{"formula": "monoclinic Mg3Se2Te", "sg": "Cc", "case": "antimony replacing selenium (site 1 of 2), 1 in 16", "xc": "HSE06", "computed largest gap near EF [eV]": 1.425, "computed highest occupied to lowest unoccupied eigenvalue gap [eV]": 1.000, "total spin magnetic moment of the cell [Bohr magnetons]": 1, "largest on-site spin moment [Bohr magnetons]": 0.347}
{"formula": "rhombohedral CsLaIn2I6", "sg": "R3", "xc": "r²SCAN", "cell parameter a [Å]": 8.780, "cell length c [Å]": 23.20}
{"formula": "trigonal In5AlP2As4", "sg": "P3m1", "case": "neutral vacancy on the phosphorus sublattice (next to 4 In), 48-atom cell", "xc": "DD-r2SCANH", "remark": "doubtful", "total spin magnetic moment of the cell [Bohr magnetons]": 0.500, "largest on-site spin moment [Bohr magnetons]": 0.055}
{"formula": "tetragonal TiAlPt10P2", "sg": "I4/mmm", "xc": "r²SCAN", "crystal density [g/cc]": 16.40, "avg. NN distance rNN [Å]": 2.540, "cell parameter a [Å]": 5.559, "cell length c [Å]": 13.68, "average nearest-neighbor distance around Ti (CN = 12) [Å]": 2.777, "average nearest-neighbor distance around Al (CN = 12) [Å]": 2.784}
{"formula": "CuAu-I-type PtMn", "xc": "HSE06", "remark": "doubtful: the run may have ended in a false, metastable or unconverged electronic or spin state", "N(E) within ~0.4 eV of EF [states/eV per atom]": 0.283, "largest on-site spin moment [Bohr magnetons]": 4.258, "experiment": "ordered moment = 4.3 μB (for Mn, atomically ordered)"}
{"formula": "L21 FeCo2Ga", "case": "rhodium replacing iron, 1 in 8", "xc": "WC", "N(E) within ~0.4 eV of EF [states/eV per atom]": 0.567, "spin polarisation near the Fermi level [%]": -16.26, "total spin magnetic moment of the cell [Bohr magnetons]": 37.22, "largest on-site spin moment [Bohr magnetons]": 2.631}
{"formula": "tetragonal MgAu7Al2 (110) surface", "sg": "I4/mmm", "case": "8.5 Å film", "xc": "HSEsol", "remark": "doubtful: it includes the strain energy of another functional's geometry", "specific surface energy [J/m2]": 1.08}
{"formula": "MgCuInTe3", "sg": "Cm", "xc": "HSE06", "cell volume per atom [Å3/atom]": 31.6}
{"formula": "tetragonal WMoGeSi3", "sg": "P4/mmm", "case": "neutral vacancy on the silicon sublattice (next to 4 Ge, 1 Mo, 1 Si and 4 W), 48-atom cell, from the pure elements", "xc": "r2SCAN+SOC", "remark": "doubtful: it includes the strain energy of another functional's geometry", "defect formation enthalpy ΔHf [eV]": 1.87}
{"formula": "monoclinic titanium trisulfide", "sg": "P2_1/m", "case": "chromium replacing titanium, 1 in 8", "xc": "r2SCAN+rVV10", "total spin magnetic moment of the cell [Bohr magnetons]": 2, "largest on-site spin moment [Bohr magnetons]": 2.356}
{"formula": "beta-NaFeO2-type zinc germanium nitride", "xc": "evGW0@PBEsol", "computed band-gap energy [eV]": 3.30, "experiment": "band gap = 3.4 eV (photoluminescence)"}
{"formula": "trigonal WMoSi2C4", "sg": "P3m1", "xc": "MACE-MPA-0 (machine-learned potential)", "remark": "without LO-TO splitting", "highest-frequency Γ mode without LO–TO splitting [cm-1]": 716}
{"formula": "monoclinic NaLi3NpO5", "sg": "Cm", "xc": "GGA-PBEsol", "average nearest-neighbor distance around Na (CN = 6) [Å]": 2.297, "average nearest-neighbor distance around Li (CN = 6) [Å]": 2.222}
{"formula": "trigonal Cs2Y2S3Te (11-20) surface", "sg": "P3m1", "case": "6.2 Å film", "xc": "HISS+SOC", "electron affinity χ [eV]": 1.64}
{"formula": "Pt2Ag3", "sg": "I4/mmm", "xc": "SevenNet-0 (machine-learned potential)", "C44 [GPa]": 33.46, "Poisson's ratio (Voigt–Reuss–Hill average)": 0.412, "polycrystalline P-wave velocity [km/s]": 3.498, "polycrystalline transverse sound velocity [km/s]": 1.354, "θD from the mean sound velocity [K]": 178.3}
{"formula": "Sn4GeS5Se5", "case": "neutral selenium antisite on the sulfur site (site 4 of 5) in a sheet, 30-atom cell", "xc": "LDA", "remark": "doubtful", "ionization potential (IP) [eV]": 6.43}